Simulation summary

* hydroxylated monoclinic HfO2(-111), with 2.3 terminal OH and 2.3 bridging OH per nm², reaction MoCl5 → MoCl4* + Cl*, 1.31 nm² cell: r²SCAN+rVV10 (remark: this method missed its lab check on barriers; a higher saddle may lie on the way; an unconfirmed saddle; other bonds change too; the saddle covers only part of the step; the saddle may be that of another motion) transition-state energy (relative to the separated reactants) -2.99 eV
* bare Ru(0001), reaction Si(OH)(OtBu)3 → C12H27O4Si* + H* (by O-H scission; Si(OH)(OtBu)3 = tris(tert-butoxy)(hydroxy)silane) at a full inhibitor layer of aniline (bound by aniline → C6H6N* + ½ H2; 1.9 per nm²), less one molecule per cell,, 1.57 nm² cell: r²SCAN+rVV10 (remark: not checked against measurements; other bonds change too) reaction energy (from the separated reactants to the adsorbed products) -2.23 eV
* O-precovered W(110) (θ = 0.5 ML, threefold hollows, 2×1 structure), reaction RuO4 → RuO3* + O*, lateral cell area: 1.13 nm²: optB88-vdW//r²SCAN+rVV10 (remark: not checked against measurements; other bonds change too) reaction energy (from the separated reactants to the adsorbed products) -6.48 eV
* bare TiN(100), reaction Mo(CO)6 → Mo(CO)5* + CO* at a full inhibitor layer of acetylacetone (enol) (bound by Hacac → C5H7O2* + ½ H2; 3.4 per nm²), less one molecule per cell,, 1.78 nm² cell, gas at 10 Pa: transition-state theory on r²SCAN+rVV10 (remark: not checked against measurements; the product can fall back, so it assumes a further step that takes 1 s; the top may be a constrained point on the way into the layer; with estimated vibrations) log10 of the net rate per site in s⁻¹, ignoring competing reactions (150 °C) -10.8, log10 of the net rate per site in s⁻¹, ignoring competing reactions (250 °C) -11.7, log10 of the net rate per site in s⁻¹, ignoring competing reactions (350 °C) -12.4
* clean (110) facet of Mo, Mo(CO)6 adsorbed on a full inhibitor layer of diethyl sulfide (bound by Et2S → C2H5S* + C2H5*; 2.6 per nm²), less one molecule per cell,, lateral cell area: 1.54 nm²: r²SCAN+rVV10 (remark: not checked against measurements; the adsorbed molecule has taken so much charge that it has all but reacted; the inhibitors move aside, over an unknown barrier; the reference layer relaxed to a lower form) molecular adsorption energy (negative if bound) -4.14 eV
* amorphous Al2O3 with 7.2 OH per nm², reaction O-H* + Si(nPr)Cl3 → O-Si(nPr)Cl2* + HCl (Si(nPr)Cl3 = trichloro(propyl)silane), 1.11 nm² cell, gas at 10 Pa: transition-state theory on rev-vdW-DF2//r²SCAN+rVV10 (remark: this method missed its lab check on sticking probabilities; a lower path may exist; an adduct forms first, over the path's highest saddle; includes a surface proton's move; one patch of a glass that a learned potential made; other bonds change too; the slab has a lower form) log10 of the net rate per site in s⁻¹, ignoring competing reactions (150 °C) 2.1, log10 of the net rate per site in s⁻¹, ignoring competing reactions (250 °C) 1.3, log10 of the net rate per site in s⁻¹, ignoring competing reactions (350 °C) 0.7, log10 of the net rate per site in s⁻¹, ignoring competing reactions (450 °C) 0.4
* hydroxylated monoclinic ZrO2(-111), with 4.5 bridging OH per nm², carrying the product of O-H* + RuCpEt(CO)2 → O-RuEt(CO)2* + CpH, H2 adsorbed, lateral cell area: 1.33 nm²: transition-state theory on optB88-vdW//r²SCAN+rVV10 (remark: not checked against measurements; the reference surface relaxed to a lower form) Arrhenius activation energy of molecular desorption (250 °C) 0.01 eV, log10 of the rate constant of molecular desorption in s⁻¹ (150 °C) 12.4, log10 of the rate constant of molecular desorption in s⁻¹ (250 °C) 12.5, log10 of the rate constant of molecular desorption in s⁻¹ (350 °C) 12.5, log10 of the rate constant of molecular desorption in s⁻¹ (450 °C) 12.4
* amorphous TiO2 with 4.1 OH per nm², carrying the product of O-H* + Ru(chd)(CO)3 → O-Ru(CO)3(chd·H)*, reaction Ru(CO)3(chd·H)* + H2 → RuH(CO)3* + chd·H2, 1.46 nm² cell, gas at 10 Pa: transition-state theory on rev-vdW-DF2//r²SCAN+rVV10 (remark: not checked against measurements; one patch of a glass that a learned potential made) Arrhenius activation energy of the reaction from the adsorbed state (250 °C) 1.12 eV, log10 of the rate constant of the reaction from the adsorbed state in s⁻¹ (250 °C) 1.4, log10 of the reverse rate constant in s⁻¹ (250 °C) 6.3, Arrhenius activation energy of desorption of the gaseous product (250 °C) 0.57 eV, log10 of the rate constant of desorption of the gaseous product in s⁻¹ (250 °C) 11.3, log10 of the reaction probability per collision (250 °C) -12.5
* hydroxylated α-cristobalite SiO2(101) (4.9 single silanols/nm²), reaction O-H* + Hf(MeCp)2Me(OMe) → O-Hf(MeCp)2Me* + MeOH (Hf(MeCp)2Me(OMe) = methoxo(methyl)bis(methylcyclopentadienyl)hafnium), surface cell area 1.63 nm², p = 10 Pa: transition-state theory on r²SCAN+rVV10 (remark: this method missed its lab check on sticking probabilities) log10 of the net rate per site in s⁻¹, ignoring competing reactions (150 °C) 3.9, log10 of the net rate per site in s⁻¹, ignoring competing reactions (250 °C) 2.6, log10 of the net rate per site in s⁻¹, ignoring competing reactions (350 °C) 1.4, log10 of the net rate per site in s⁻¹, ignoring competing reactions (450 °C) 0.6
* amorphous InGaZnO4 with 6.9 OH/nm², reaction Hf(NEtMe)4 → Hf(NEtMe)3* + NEtMe* (Hf(NEtMe)4 = tetrakis(ethylmethylamido)hafnium), surface cell area 2.33 nm², p = 10 Pa: transition-state theory on r²SCAN+rVV10 (remark: this method missed its lab check on sticking probabilities; a higher saddle may lie on the way; a lower path may exist; includes a rearrangement of the surface; one patch of a glass that a learned potential made; the adsorbed molecule has a nearly broken bond; the product can fall back, so it assumes a further step that takes 1 s; the slab has a lower form; with estimated vibrations) log10 of the net rate per site in s⁻¹, ignoring competing reactions (150 °C) -9.3, log10 of the net rate per site in s⁻¹, ignoring competing reactions (250 °C) -7.6, log10 of the net rate per site in s⁻¹, ignoring competing reactions (350 °C) -6.4, log10 of the net rate per site in s⁻¹, ignoring competing reactions (450 °C) -6.6
* clean (111) facet of Cu, reaction [C6H5O]* + HfCl4 → Cl* + [C6H5O]HfCl3 at a full inhibitor layer of phenol (bound by phenol → C6H5O* + ½ H2; 4.7 per nm²), less one molecule per cell,, lateral cell area: 1.48 nm²: rev-vdW-DF2//r²SCAN+rVV10 (remark: not checked against measurements) reaction energy (from the separated reactants to the separated products) -0.54 eV
* bare WC(0001), ending in W, reaction Mo(CO)6 → MoC4O4* + CO* + CO*, 0.88 nm² cell, gas at 10 Pa: transition-state theory on optB88-vdW//r²SCAN+rVV10 (remark: r2SCAN+rVV10 missed its lab check on sticking probabilities; a higher saddle may lie on the way; an upper limit; no saddle was found) log10 of the reaction probability per collision (250 °C) 0.0
* amorphous Si3N4 surface with 4.3 NH2 nm⁻² and 4.3 NH nm⁻², reaction N-[C6H12BO2]* + Hf(NMe2)4 → N-Hf(NMe2)3* + [C6H12BO2]NMe2 (Hf(NMe2)4 = tetrakis(dimethylamido)hafnium) at a full inhibitor layer of pinacolborane (bound by HBpin + H* → BC6H12O2* + H2; 1.7 per nm²), less one molecule per cell,, surface cell area 1.16 nm², p = 10 Pa: transition-state theory on ωB97M-V//r²SCAN+rVV10 (remark: not checked against measurements; crowded by its periodic images; its edge-sharing tetrahedra may be unusually reactive; one patch of a glass that a learned potential made; the slab has a lower form; with estimated vibrations) log10 of the rate constant of the reaction from the adsorbed state in s⁻¹ (250 °C) -10.2
* a-MoO3 surface (4.1 OH nm⁻²) representing the native oxide of molybdenum, reaction Ru(tmm)(CO)3 → Ru(tmm)(CO)2* + CO (Ru(tmm)(CO)3 = tricarbonyl(trimethylenemethane)ruthenium) at a full inhibitor layer of 3-hexyne (bound by hexyne + H* → C6H11*; 2.7 per nm²), less one molecule per cell,, surface cell area 1.46 nm², p = 10 Pa: transition-state theory on rev-vdW-DF2//r²SCAN+rVV10 (remark: not checked against measurements; an unconfirmed saddle; one patch of a glass that a learned potential made; with estimated vibrations) log10 of the rate constant of the reaction from the adsorbed state in s⁻¹ (250 °C) -5.9, log10 of the reverse rate constant in s⁻¹ (250 °C) 10.0
* wurtzite CoO(0001) with 5.7 bridging OH per nm² (a model of cobalt's native oxide), inhibitor layer of ethanol (bound by EtOH + OH* → C2H5O* + H2O), 1.40 nm² cell: optB88-vdW//r²SCAN+rVV10 (remark: r2SCAN+rVV10 missed its lab check on layers' densities and losses; this method nearly closes the oxide's gap) reaction energy per added molecule (from 0 to 0.7 per nm²) -0.17 eV